vdW-DF-cx predicts that tetragonal HgAgCuSiTe$_4$ [I$\bar{4}$, #82] has a Cu$_2$HgSiTe$_4$–Ag$_2$HgSiTe$_4$ mixing energy (I$\bar{4}$2m endmembers as reference) of -0.965 meV per atom.